Calculated properties

Calculations on MnFeCo2Pt6 in P21/m, no. 11 with GGA-PBEsol (remark: not the ground state) yield a computed bandgap energy of 0.00 eV.
With GGA-PBEsol, we obtain for Ti2CuAl2 in I4mm (+2% biaxial strain in the (001) plane) a computed bandgap energy of 0.00 eV.
With GGA-PBEsol, we obtain for Pb3Sc4O9 in R3 a computed bandgap energy of 2.19 eV.
With HSE06+D3, we obtain for C3H3N7S3 in P-1, no. 2 (under 1.5 GPa pressure) a computed bandgap energy of 1.59 eV.